Calculated properties

## orthorhombic Ag<sub>2</sub>SnGeS<sub>4</sub> (#31), Sb on the Sn site, growth conditions giving the lowest defect formation energy
r²SCAN with HSE06 band edges results
formation energy with Fermi level at valence band top (charge +1): -0.37 eV
formation energy with Fermi level at valence band top (charge 0): 0.96 eV
formation energy with Fermi level at valence band top (charge -1): 2.45 eV

## rhombohedral Sr<sub>3</sub>ZnPdO<sub>6</sub> (strontium zinc palladium oxide) (#167), O-site vacancy, growth conditions giving the lowest defect formation energy
r²SCAN with HSE06 band edges results
formation energy with Fermi level in mid gap: 1.58 eV

## orthorhombic GeSe<sub>2</sub> (germanium diselenide) (#43), neutral Ge-site vacancy, Wyckoff position 16b (0.12, 0.14, -0.02), in the Ge-rich limit
r²SCAN+rVV10 results
formation energy: 1.6 eV

## CuCdGaS3 (Cm), Mn on Cu's site
r²SCAN with HSE06 band edges results
remark: further charges may be stable
unpaired electrons (charge +1): 5

## hexagonal Y<sub>5</sub>Sb<sub>3</sub> (yttrium antimonide) (#193), (10-11)-oriented surface, terminated by a half-occupied layer of Y over Sb
r²SCAN+rVV10 results
tensile surface stress averaged over directions: 1.1 N/m

## tetragonal Ca-Au-Zn compound Ca<sub>5</sub>AuZn<sub>2</sub>(001) (#140), terminated by a half-occupied layer of Au over 2 Ca
r2SCAN meta-GGA results
outer atoms move out from slab middle (Au): -0.99 Å

## orthorhombic TiNiP (titanium nickel phosphide) (#62), (100)-oriented surface, terminated by Ti over Ni
r2SCAN meta-GGA results
tensile surface stress averaged over directions: -0.5 N/m

## triclinic YAg<sub>2</sub>GaS<sub>4</sub> (yttrium silver gallium sulfide) (#1), Si on the Ga site, 1a site at (0.97, 0.58, 0.57)
r²SCAN with HSE06 band edges results
zero phonon line (hole capture at charge -1): 1.17 eV
relaxation energy (hole capture at charge -1): 0.67 eV
mean phonon energy (hole capture at charge -1): 17 meV
lower bound on the Huang Rhys factor (hole capture at charge -1): 39.8
classical barrier to nonradiative capture (hole capture at charge -1): 0.09 eV
emission peak if radiative (hole capture at charge -1): 0.49 eV

## alpha-magnesium pyrovanadate, F on the O site, atomic position 4e: 0.32, 0.63, 0.65
HSE06 hybrid DFT results
remark: further charges may be stable
transition level above valence band (+1/0): 2.35 eV
transition level below conduction band (+1/0): 2.44 eV

## orthorhombic Sr(OH)<sub>2</sub> (strontium hydroxide) (#62), (001)-oriented surface, terminated by OH over H, O and Sr, from the bulk band edges
HSE06 hybrid DFT results
ionization energy: 7.1 eV

## orthorhombic ordered Hg<sub>0.5</sub>Zn<sub>0.5</sub>Se (#33), H interstitial
HSE06 hybrid DFT results
transition level above valence band (+1/0): 1.07 eV
transition level below conduction band (+1/0): 0.00 eV

## triclinic Cs<sub>2</sub>Al<sub>2</sub>O(PO<sub>4</sub>)<sub>2</sub>(001) (#2), terminated by O over Cs, from the bulk band edges
r2SCAN meta-GGA results
electron affinity: 1.0 eV

## rhombohedral LaAu<sub>3</sub>F<sub>12</sub> (lanthanum gold fluoride) (#167)
r2SCAN meta-GGA results
formation energy: -2.0 eV per atom

## bixbyite In2O3 (Ia-3), interstitial F next to interstitial F
HSE06 hybrid DFT results
remark: F_i–F_i(+1) can rearrange into a lower defect; F_i–F_i can rearrange into a lower defect; another spin is within 0.1 eV
net spin moment (charge +1): 1 μB

## BaGe2 (Pnma), (001) surface, ending in Ba over 2 Ge, from the bulk band edges
r2SCAN meta-GGA results
ionization energy: 3.0 eV

## Sr2MgWO6 (I4/m), Li on Sr's site, in the growth that favours it most
r²SCAN with HSE06 band edges results
formation energy with Fermi level at valence band top (charge +2): 0.82 eV
formation energy with Fermi level at valence band top (charge 0): 2.35 eV
formation energy with Fermi level at valence band top (charge -1): 3.22 eV

## orthorhombic ZnSe<sub>2</sub>O<sub>5</sub> (zinc diselenite) (#60), In on the Zn site, at the chemical potentials of the host's decomposition phases
r²SCAN with HSE06 band edges results
remark: further charges may be stable
formation energy with Fermi level at valence band top (charge +1): -1.46 eV

## orthorhombic Bi<sub>2</sub>O<sub>2</sub>(SeO<sub>4</sub>) (#68), (111)-oriented surface, terminated by O over 2 Bi
r2SCAN meta-GGA results
surface energy: 0.3 J/m²

## Bi12Ti0.333Sn0.667O20 (I23), random alloy
r2SCAN meta-GGA results
volume: 16 Å³ per atom

## monoclinic La<sub>2</sub>CuS<sub>4</sub> (lanthanum copper sulfide) (#14), (001)-oriented surface, terminated by S over S and La, from the bulk band edges
HSE06 hybrid DFT results
electron affinity: 3.0 eV

## tetragonal Cu<sub>2</sub>MgSnTe<sub>4</sub> (copper magnesium tin telluride) (#82), Mg-on-Cu antisite, 2c position, (x, y, z) = (0, 0.5, 0.25), growth chemical potentials minimizing the defect's E<sub>form</sub>
r²SCAN+rVV10 with HSE06 band edges results
formation energy with Fermi level in mid gap: 0.39 eV

## Ti<sub>2</sub>V<sub>2</sub>O<sub>7</sub> (#1), random solid solution
r²SCAN+U results
mixing energy: -65.9 meV/atom
interaction parameter: -0.725 eV per shared site
net spin moment: 0.36 μB/atom
density: 4.46 g/cm³
volume above Vegard's law: 0.2 %

## tetragonal Sc<sub>4</sub>GeTe<sub>3</sub>(001) (#139), terminated by Sc over 2 Te and, on the other side, terminated by Sc<sub>2</sub>GeTe over Sc
r2SCAN meta-GGA results
mean surface energy: 0.52 J/m²
mean tensile surface stress averaged over directions: 1.7 N/m

## monoclinic CuAlTeSe(11-1) (#9), terminated by Te over Al, Te and Al, from the bulk band edges
r2SCAN meta-GGA results
ionization energy: 5.2 eV

## beta-Si3N4 (P63/m), C on Si's site next to a vacancy of N
HSE06 hybrid DFT results
remark: C_Si–v_N can rearrange into a lower defect
binding energy (positive if they attract) (Fermi level at the valence band's top): 2.77 eV
binding energy (positive if they attract) (Fermi level at mid-gap): 2.69 eV
binding energy (positive if they attract) (between neutral defects): 2.47 eV

## In4As3P (P-43m), (100) surface, ending in half a plane of As over 2 In, from the bulk band edges
r²SCAN+rVV10 results
electron affinity: 4.8 eV

## tetragonal ordered Hf<sub>0.25</sub>Zr<sub>0.75</sub>O<sub>2</sub> (#121), Nd on the Zr site, 2b site (0, 0, 0.5)
HSE06 hybrid DFT results
remark: 4f levels left out
transition level above valence band (+1/-1): 1.16 eV
transition level below conduction band (+1/-1): 4.68 eV

## monoclinic Sc<sub>2</sub>Si<sub>9</sub>B<sub>36</sub>C(110) (#8), terminated by SiB<sub>2</sub> over 2 B, from the bulk band edges
r2SCAN meta-GGA results
electron affinity: 4.6 eV

## tetragonal BaGe<sub>2</sub>P<sub>2</sub> (#105), Ba-site vacancy, 2a site at (0, 0, 0)
HSE06 hybrid DFT results
transition level above valence band (0/-1): 0.01 eV
transition level below conduction band (0/-1): 1.24 eV
transition level above valence band (-1/-2): 0.05 eV
transition level below conduction band (-1/-2): 1.20 eV

## HfZrO4 (Pc), La on Zr's site next to Si on Hf's site, an ordered alloy
PBE0 results
transition level above valence band (0/-1): 1.32 eV

## tetragonal Cu<sub>6</sub>NbVTe<sub>8</sub> (copper niobium vanadium telluride) (#111), Cu-on-Nb antisite, growth conditions giving the lowest defect formation energy
r²SCAN+rVV10 with HSE06 band edges results
remark: further charges may be stable
formation energy with Fermi level at valence band top (charge -1): 1.66 eV
formation energy with Fermi level at valence band top (charge -2): 2.67 eV

## monoclinic ZrO2 (P21/c), Si on Zr's site next to Y on Zr's site
PBE0 results
remark: the host may rearrange around Si_Zr–Y_Zr(+1)
binding energy (positive if they attract) (Si_Zr(+1) + Y_Zr(0) → Si_Zr–Y_Zr(+1)): 0.59 eV